compound & space group & system & theory & remark & result \\
\hline
dehydrated amorphous SiO2 surface exposing strained silicon atoms and bearing 1.4 free OH groups per square nanometer & - & surface Si atom (bonded to 3 O, and to Co of the adsorbate; 1.1 Å below the adsorbate-free surface's top heavy atom) beside reacted CoCp(CO)2 (inserted into a surface Si-O bond), at a coverage of 0.69/nm² & r2SCAN on r2SCAN+rVV10 geometries & one small patch, and a learned potential made the glass; the surface is metastable, as it has a lower form; other products may be lower & Bader atomic charge q(Si) in the electronic ground state 2.67 e; Bader charge of Si with the core hole (hole charge included) 2.44 e \\
β-Si3N4(0001) with 6.0 NH2 and 6.0 NH per nm² & - & surface Si atom (bonded to 3 N, and to O of the adsorbate; 1.4 Å below the adsorbate-free surface's top heavy atom) beside reacted MeCHO (turned into C2H6NO (with NH2 from the slab, on Si)), coverage 0.67 per nm² & r2SCAN on r2SCAN+rVV10 geometries & other products may be lower & Bader atomic charge q(Si) in the electronic ground state 3.12 e; Bader charge of Si with the core hole (hole charge included) 3.16 e \\
4H-SiC(0001) slab with one H atom bonded to each top-layer Si atom & - & Si atom (in C3H9Si; bonded to 3 C, and to Si of the surface) of the adsorbed product of the step Si-H* + SiMe3(NMe2) → Si-SiMe3* + HNMe2, at a coverage of 1.02/nm² & r2SCAN on r2SCAN+rVV10 geometries & the product may have lower forms & Bader atomic charge q(Si) in the electronic ground state 2.15 e; Bader charge of Si with the core hole (hole charge included) 0.96 e; adsorbate's uptake of Bader electrons in response to core ionisation (overstates the charge transfer) 0.77 \\
bare (100)-oriented silicon surface with asymmetric dimers in a primitive (2×2) pattern & - & surface Si atom (bonded to 2 Si, and to Cl and P of the adsorbate; 0.1 Å below the adsorbate-free surface's top heavy atom) beside reacted PCl3 (split into P (on Si) and 3 × Cl (on Si)), at a coverage of 0.85/nm² & r2SCAN on r2SCAN+rVV10 geometries & other products may be lower & Bader atomic charge q(Si) in the electronic ground state 1.17 e; Bader charge of Si with the core hole (hole charge included) -0.24 e \\
Si substituting for Ti in amorphous Ti42C17N41 & - & averaged over sites & r2SCAN & a learned potential made the glass & Bader charge of Si 3.04 e; Bader atomic volume of Si 3.8 Å³; atomic magnetic moment of Si 0.0 Bohr magnetons; NN distance around Si 1.71 Å \\
MoN (molybdenum mononitride) & Pnma & Si on the Mo site & r2SCAN & - & Bader charge on Si 3.03 e; Si magnetic moment 0.0 Bohr magnetons; Ω_rel -3.2 Å³; minimum Si-N distance 1.92 Å \\
CoSi2(111) without adsorbates, its outer trilayer consisting of one Co plane between two Si planes & - & surface Si atom (bonded to 2 Co and Si, and to 2 O of the adsorbate; 1.3 Å below the adsorbate-free surface's top heavy atom) beside reacted O3 (split into 2 × O (on Si) and O (on Co and Si)), at a coverage of 0.91/nm² & r2SCAN on r2SCAN+rVV10 geometries & other products may be lower & Bader atomic charge q(Si) in the electronic ground state 1.60 e; Bader charge of Si with the core hole (hole charge included) 0.94 e \\
clean (010)-oriented NiSi surface (Pnma convention, b shorter than a and c) & - & Si atom (bonded to 3 C and N) of intact adsorbed SiMe3(NMe2), at a coverage of 0.89/nm² & r2SCAN on r2SCAN+rVV10 geometries & the thin slab distorts; the surface is metastable, as it has a lower form; the hole is probably overscreened in this small cell & Bader charge of Si with the core hole (hole charge included) 2.00 e; adsorbate's uptake of Bader electrons in response to core ionisation (overstates the charge transfer) 0.38 \\
Si0.5Ge0.5(100)-2×1 with 1 ML of H (one on every dimer atom) & - & surface Si atom (bonded to 2 Si and Ge, and to O of the adsorbate; 1.4 Å below the adsorbate-free surface's top heavy atom) beside reacted O2 (inserted into a surface Si-Si bond), at a coverage of 0.82/nm² & r2SCAN on r2SCAN+rVV10 geometries & one random arrangement of the alloy; other products may be lower & Bader atomic charge q(Si) in the electronic ground state 0.86 e; Bader charge of Si with the core hole (hole charge included) -0.09 e \\
Si2N2O & Cmc21 & vacancy of O, charge -2, atom: Si with 3 N at 1.77 to 2.10 Å and 2 Si at 2.37 to 2.41 Å, 1.2 Å from the defect & r2SCAN & the vacancy's electrons may be shared out unevenly & ground-state q_Bader(Si) 1.71 e; Δq_Bader(Si) relative to the pristine bulk -1.42 e \\
NiAl (nickel monoaluminide) & Pm-3m & Si substituting for Al at the (110) antiphase boundary, 1/2[1-11] translation, with the structure then moved off ideal parallel to the fault plane & r2SCAN & - & silicon Bader net charge at the nearest site to the fault plane 0.01 e; distance between silicon and its closest atom, for Si on the site nearest the fault plane 2.362 Å; net atomic charge of Si from Bader analysis, far from the fault 0.17 e; nearest-neighbor distance of Si far from the fault 2.399 Å; relaxation volume far from the fault -2.0 Å³ \\
Ru(0001) (clean surface) & - & Si atom (bonded to N and 3 C; one of 2 alike) of intact adsorbed SiMe3(NHSiMe3), at a coverage of 0.99/nm² & r2SCAN on r2SCAN+rVV10 geometries & at best metastable, as a reacted form is lower & Bader atomic charge q(Si) in the electronic ground state 2.87 e; Bader charge of Si with the core hole (hole charge included) 2.17 e; adsorbate's uptake of Bader electrons in response to core ionisation (overstates the charge transfer) 0.38 \\